Simulation summary

Within PBEsol on r2SCAN geometries, substitutional Ag on the Ta site in amorphous Ta39Al14N47 (mean over sites) (remark: not checked against measurements; a learned potential made the glass; some hops differ from the host atom's; some hops don't start from their lowest state; only 2 sites gave a value; sites were chosen for an easy hop of the host's atom) is found to have a binding energy to a neighboring Ta vacancy (positive = attractive) of -0.33 eV and an Ea(vacancy hop) − Ea(Ta self-hop), from barrier difference minus vacancy binding of -1.08 eV. A Cl atom (in AlCl2; bonded to Al) of the adsorbed product of the step O-H* + AlCl3 → O-AlCl2* + HCl on hydroxylated β-Ga2O3(010), with 5.8 terminal OH and 5.8 bridging OH per nm² (coverage 0.73 per nm²) was studied in r2SCAN ΔSCF on r2SCAN+rVV10 geometries (remark: not checked against measurements; the product may have lower forms), where its Cl 2p3/2 BE shift (reference: Cl attached to Al in AlCl3 vapor) equals -3.09 eV, its initial-state contribution to the chlorine 2p3/2 chemical shift from chlorine bonded to aluminum in AlCl3 vapour equals -2.07 eV and its final-state contribution to the Cl 2p3/2 core-level shift relative to Cl bonded to Al in gas-phase AlCl3 equals -1.02 eV. Within r2SCAN, an In atom (bonded to 6 O; 3.85 Å from the defect) at an O vacancy holding one H (charge +1; as H on metal; the missing O was bonded to 4 In; nearest metals In at 2.2 Å, In at 2.3 Å, In at 2.3 Å, In at 2.6 Å and In at 3.9 Å) in amorphous form of In2O3 (remark: such values missed their lab check, which had only other elements; a learned potential made the glass) is found to have an indium-115 quadrupolar coupling C_Q of 178 MHz and a η (EFG) of 0.31. F at the O position complexed with an O vacancy defect in alpha-quartz SiO2 (net spin 0 μB at charge +3 and 1 μB at charge +2, in a metastable form at charge +3) was studied in DD-r2SCAN (remark: one charge is never the lowest (negative U); the pair isn't bound at some charges; an unsure charge correction; one vibration describes it poorly; such values missed their lab check), where its mean number of phonons emitted (Huang–Rhys factor) on relaxing in charge state +3 from the charge +2 geometry equals 90, its effective harmonic phonon energy of the q = +3 potential energy curve in the +3/+2 configuration coordinate diagram equals 26 meV, its mean number of phonons emitted (Huang–Rhys factor) on relaxing in charge state +2 from the charge +3 geometry equals 84 and its effective harmonic phonon energy of the q = +2 potential energy curve in the +3/+2 configuration coordinate diagram equals 38 meV. Ge at an interstitial site in WN in Pm-3m, #221 was studied in optB86b-vdW on r2SCAN geometries (remark: not checked against measurements), where its heat of solution of Ge from bulk germanium equals 2.62 eV. An O atom (neighbours Zn at 1.86 Å (which has 3 O), Ga at 1.90 Å (4 O), Ga at 1.90 Å (4 O); 3.92 Å from the defect) at an O vacancy (charge +2; the missing O was bonded to 2 Ga and 1 Zn; nearest metals Ga at 2.0 Å, Ga at 2.3 Å, Zn at 2.5 Å, Ga at 3.1 Å and Ga at 3.4 Å) in amorphous Ga-Zn-O with Ga:Zn = 2:1 was studied in HSE06 ΔSCF on r2SCAN geometries (remark: not checked against measurements; a learned potential made the glass; includes a lasting rearrangement of the glass; without the cell's charged background, about 0.2 eV higher per unit of positive charge), where its ΔEB(O 1s) with respect to the pristine-film O average equals 0.69 eV. Within transition-state theory on RPBE//r2SCAN+rVV10, the reaction C2H4(g) → C2H4* (addition to dangling bonds; one C atom bonds to each site) at two top atoms that face each other across a trough (bare C and bare C) on otherwise H-covered diamond(110) (1.07 nm² cell) (remark: r2SCAN+rVV10 missed its lab check on barriers) is found to have a log10 r (r in s⁻¹ per free site), from the gas phase at 1 Torr and 700 °C of -3.3, a log10 r (r in s⁻¹ per free site), from the gas phase at 1 Torr and 900 °C of -2.3 and a log10 r (r in s⁻¹ per free site), from the gas phase at 1 Torr and 1100 °C of -1.6. Within r2SCAN, Al replacing Si at the (131) twin boundary of C54-type TiSi2 (2.74 solute atoms per nm², with a the shortest axis and c the longest) is found to have a nearest-neighbor Al-Si distance (shortest) of 2.53 Å, a nearest-neighbor Al-Ti distance (shortest) of 2.69 Å, a QTAIM (Bader) atomic charge of the Al solute of 1.20 e and a change in grain boundary normal expansion with respect to the clean boundary of 0.09 Å.